DFT results

With rev-vdW-DF2, we obtain for the transfer of Ga2(NiPr2)2H4 from the crystal to the gas phase (molecular crystal, C2/c symmetry, primitive-cell Z = 2, hypothetical structure with the Al analogue as template) (remark: this method missed its lab check on differences between like compounds; this functional's sublimation energies depend on the pseudopotentials) an electronic sublimation energy (no vibrational corrections) of 117.7 kJ/mol, a heat of sublimation at 298 K of 114.5 kJ/mol, a static sublimation energy without molecular relaxation of 118.8 kJ/mol and an energy change on relaxing an isolated molecule from its crystal geometry of -1.1 kJ/mol.
Calculations on one W adatom on W(110) with substitutional Ga at x = 0.25 in the first atomic layer with RPBE (remark: not checked against measurements; the added element's arrangement is assumed) yield a lowest-barrier direction's hop activation energy of 1.648 eV and an E_a (exchange mechanism, adatom with surface atom) of 1.654 eV.
With PBEsol (partly with r2SCAN force constants) + T-matrix and Boltzmann transport, we obtain for Al_i in β-N4Si3 in P63/m (direction-averaged, q = +3, n_def = 1e20 cm⁻³, carrier-phonon scattering not included) (remark: the same calculation in r2SCAN missed its lab check on dopants that give free carriers; the defect's scattering is probably a little low; this method makes the pure crystal's conductivity far too high) an added lattice thermal resistivity Δ(1/κ_L) at room temperature of 4.5 m K/kW.
Calculations on a Ga atom (with a share of the trapped electrons; neighbours O at 1.84, 2.00 and 2.08 Å; nearest metal Zn at 2.75 Å; 1.44 Å from the defect) at an O vacancy (charge 0; the missing O was bonded to 1 Ga and 2 Zn; nearest metals Ga at 1.4 Å, Zn at 1.6 Å, Zn at 2.4 Å, Zn at 3.2 Å and In at 3.5 Å) in low-density amorphous InGaZnO4 (5.24 g/cm³) with HSE06 on r2SCAN geometries (remark: such values missed their lab check; a learned potential made the glass) yield a ⁷¹Ga quadrupole coupling C_Q (eQV_zz/h) of -30.7 MHz and a quadrupole asymmetry parameter η of 0.67.
Calculations on the reaction WOCl3(g) + e⁻ → WOCl2⁺(g) + Cl(g) + 2e⁻ with PBE0-D3(BJ)//ωB97X-D3(BJ) (remark: not checked against measurements) yield an E_th (thermochemical, 0 K) of 12.49 eV.
With one-shot HSE06 on r2SCAN+rVV10 orbitals and geometries, we obtain for a free-standing (11-20) film of 6 cation layers cut from α (corundum, R-3c) Al2O3 (indexed on a 4.8 × 4.8 × 13.0 Å cell, with 2 NH3 taken up on each face per 36 Å² cell) (remark: this method missed its lab check; sensitive to the arrangement of H; the k-mesh can miss a band edge) a mean bulk-based ionization potential (IP) of the top and bottom surfaces of 6.33 eV.
With RPBE ΔSCF on r2SCAN+rVV10 geometries, we obtain for a C atom (in CO; bonded to O, and to O and Ir of the surface) of reacted dicobalt hexacarbonyl tert-butylacetylene (split into C10H10Co2O4 (on Ir), CO (on Ir and O) and CO2 (with O from the slab, with no bond to the surface)) on (111) surface of iridium with 25% of its fcc hollows occupied by oxygen in a 2×2 superstructure (adsorbate coverage of 0.98 per nm²) (remark: not checked against measurements; other products may be lower) a core-level C 1s binding-energy shift (relative to C bonded to O and Co in gaseous CCTBA, after adding the adsorbate-free surface's work function) of -1.47 eV.
Calculations on Zn_Si in Si (charge 0, spin 1, about C3v symmetry, nucleus: Si with 4 Si at 2.36 to 2.37 Å, 5.94 Å from the atom with the most spin, mean of 6 alike) with DD-PBE0 on HSE06 geometries (remark: the ground state is unsure; sensitive to the k-mesh) yield a spin-up minus spin-down electron count in the atom's Voronoi cell of 0.032 electrons.
Calculations on the second transition state in the aqueous oxidation of the Si-Si bond of Si(SiH3)2(OH)-SiH3 (a cluster model of silicon) by H2O2 with HCl (3 further explicit waters, etchant at 1 mol/L, its parts already together, multistep oxidation; at this point: Si-O forms, Si-Si breaks, O-O breaks and 2 H transfers) with B3LYP-D4/C-PCM yield a Si–Si distance to the leaving group of 2.486 Å and an unsigned wavenumber of the imaginary mode of 430 cm⁻¹.
Calculations on wurtzite-structure GaN containing 33.3 at.% calcium and 16.7 at.% niobium relative to total cations (σ = 0, single SQS configuration, Ga24Ca16Nb8N48) with GGA-PBEsol (remark: not checked against measurements; functionals disagree widely) yield an electromechanical coupling coefficient k_t² of 7.7 %.
Calculations on an In atom (neighbours O at 2.11, 2.14, 2.16, 2.20, 2.22 and 2.28 Å; nearest metal Zn at 2.92 Å; 2.82 Å from the defect) at interstitial H (charge 0; as H on metal; nearest metals Zn at 1.7 Å, In at 2.0 Å, Zn at 2.3 Å, In at 2.8 Å and In at 2.9 Å) in amorphous oxide of In and Zn in the atomic ratio 1:2 with r²SCAN (remark: a learned potential made the glass; the structure isn't a minimum in HSE06; this form is never the stable one in HSE06) yield a local s spin magnetization inside the PAW sphere of -0.001 electrons, a p spin population ρ_p inside the atom's PAW sphere of -0.002 electrons and a d spin density integrated over the atom's PAW sphere of -0.001 electrons.
Calculations on Ta ad-cluster of 2 atoms on Ru(0001) (lowest-lying isomer found, unreacted with the support) with RPBE (remark: the same calculation in r2SCAN+rVV10 missed its lab check) yield a binding energy per atom relative to isolated adatoms (positive = bound) of -0.09 eV, a detachment energy of one atom to an isolated adatom of -0.18 eV, an excess energy per atom relative to the bulk metal of 0.35 eV and a cohesive energy per atom of the adsorbed cluster, including its bonding to the surface, vs. free atoms (positive = bound) of 7.12 eV.
With r²SCAN, we obtain for Ta_Si in zinc blende Si0.5Ge0.5 (atomically ordered alloy, global-minimum geometry for each charge state q) (remark: not checked against measurements) a V_rel (q = 0) of 10.7 Å^3, a minimum dE_f/dε over defect orientations for biaxial tensile strain in the (001) plane, charge state 0 of -87 meV/%, a maximum dE_f/dε over defect orientations for biaxial tensile strain in the (001) plane, charge state 0 of -45 meV/%, a strain sensitivity of the defect formation energy under [110] uniaxial tensile stress, signed minimum over orientations (q = 0) of -42 meV/% and a strain derivative of the defect formation energy for uniaxial stress along [110] (tensile strain positive), charge state 0, maximum over defect orientations of -22 meV/%.
With DD-r2SCAN, we obtain for S on O's site next to a vacancy of O in alpha-quartz SiO2 in P3221 (net spin 0 μB at charge 0 and 1 μB at charge -1) (remark: the same atoms are lower as another defect; such values missed their lab check) a vertical absorption energy for exciting an electron from the defect at charge -1 to the conduction band of 3.04 eV and a vertical photoluminescence energy for hole capture at charge -1 of 7.54 eV.
With ωB97M-V//ωB97X-D3(BJ), we obtain for the gas-phase dissociative electron attachment e⁻ + AlH2(AsH3) → AlH(AsH3)⁻ (rearranged) + H (remark: not checked against measurements) an E_th (thermochemical, 0 K) of 0.14 eV.
With HSE06 (partly with r2SCAN force constants) + T-matrix and Boltzmann transport, we obtain for Y on C's site in 3C-SiC in F-43m (charge +3, Y relaxed off the site, no free-carrier scattering, 1e20 defects/cm³) (remark: the same calculation in r2SCAN missed its lab check on dopants that give free carriers; the defect's scattering is probably a little low; from a small supercell, whose images affect the defect strongly) a mean defect-induced phonon scattering rate at 2 THz of 13 ns⁻¹, a mean defect-induced phonon scattering rate at 3 THz of 140 ns⁻¹, a mean defect-induced phonon scattering rate at 4 THz of 48 ns⁻¹, a mean defect-induced phonon scattering rate at 6 THz of 140 ns⁻¹, a mean defect-induced phonon scattering rate at 8 THz of 230 ns⁻¹ and a mean defect-induced phonon scattering rate at 12 THz of 190 ns⁻¹.
Calculations on a freestanding 2.95-nm-thick (110)-oriented thin film of AlRu in Pm-3m (14-atomic-layer slab, ordered O adsorption on the top side at a coverage of 7.9 × 10¹⁴ atoms/cm²) with r²SCAN (remark: magnetic here, unlike the bulk, perhaps spuriously; functionals differ widely on its moments) yield a DOS at E_F per conductor atom of 0.756 states/(eV atom).
Calculations on the reaction CO* → C* + O* on Mo(110) precovered with 10.7 O per nm² (1.12 nm² cell) with r2SCAN+rVV10//rev-vdW-DF2 (remark: not checked against measurements; the layer has a lower arrangement that the search missed) yield a reaction energy at infinite separation of the adsorbed species of -1.64 eV.
Calculations on N_i in monoclinic HfO2 (spin magnetic moments of 1 and 0 μB in charge states 0 and -1, respectively) with HISS (remark: such barriers missed their lab check, and real ones can be far lower) yield a classical e⁻ capture barrier (CCD curve crossing, q_initial = 0) of 0.55 eV and a Marcus barrier for electron capture in charge state 0 of 0.32 eV.
Calculations on an In atom (bonded to 5 O; 2.97 Å from the defect) at interstitial H (charge -1; as a hydroxyl; nearest metals In at 2.7 Å, In at 2.8 Å, In at 2.9 Å, In at 3.0 Å and Zn at 3.1 Å) in amorphous In-Ga-Zn oxide (In:Ga:Zn = 3:1:1) with r²SCAN (remark: not checked against measurements; a learned potential made the glass; metals trap two of the electrons, and in HSE06 such forms are almost never as stable as charge +1; includes a lasting rearrangement of the glass; without the cell's charged background, about 0.2 eV higher per unit of positive charge; with the core hole its sign may differ) yield an In 1s binding energy shift without final-state effects, relative to the In average in the defect-free film of 0.17 eV and an initial-state In 1s core-level shift (CLS) from the same atom's binding energy in the pristine structure of 0.39 eV.
With DFT-LDA, we obtain for anatase TiO2 with 1 Mg for Ti and 2 interstitial H in 8 formula units (lowest arrangement found, stress-free, space group P1, the ideal anatase cell's axes a ≤ b, single domain at 0 K and fixed strain) (remark: the same calculation in r2SCAN+rVV10 missed its lab check) a mean static relative permittivity of 37.8, a static dielectric constant along a of 45.3, a static permittivity in the b direction of 46.4 and a c-axis static κ of 21.6.
Calculations on SiN(CH3)2 on (131)-oriented C54 TiSi2 with a mixed Si/Ti terminating layer (crystal axes chosen so that a < b < c) with r2SCAN+rVV10//rev-vdW-DF2 (remark: the same calculation in rev-vdW-DF2 missed its lab check) yield a formation energy referenced to gas-phase CH4, NH3, SiH4 and H2 of -0.01 eV.
With transition-state theory with Eckart tunneling on PBE0-D3(BJ)//ωB97X-D3(BJ), we obtain for the gas-phase protolysis Ru(C2H5)Cp(CO)2 + CH3CH(CH3)OH → Ru(CH3CH(CH3)O)Cp(CO)2 + C2H6 (remark: the same calculation in ωB97M-V missed its lab check on rates) a log10 of the high-pressure-limit rate constant (cm³ molecule⁻¹ s⁻¹) at 100 °C of -44.1, a log10 of the high-pressure-limit rate constant (cm³ molecule⁻¹ s⁻¹) at 200 °C of -38.2, a log10 of the high-pressure-limit rate constant (cm³ molecule⁻¹ s⁻¹) at 300 °C of -34.3 and a log10 of the high-pressure-limit rate constant (cm³ molecule⁻¹ s⁻¹) at 400 °C of -31.6.
Calculations on H⁻ formation from gas-phase InH2I⁻ by neutral loss of InHI with ωB97M-V//ωB97X-D3(BJ) (remark: not checked against measurements) yield a dissociation energy at 0 K of 3.35 eV.